With HSE06 on r2SCAN geometries, we obtain for a Ga atom (bonded to 4 O; 3.19 Å from the defect) at an O vacancy (charge 0; the missing O was bonded to 1 In, 1 Ga and 1 Zn; nearest metals Ga at 1.8 Å, In at 2.1 Å, Zn at 2.4 Å, Ga at 2.8 Å and Ga at 3.2 Å) in amorphous InGaZnO4 (remark: such values missed their lab check; a learned potential made the glass; it may ionize in a larger cell) a ⁷¹Ga QCC (C_Q) of -19.5 MHz.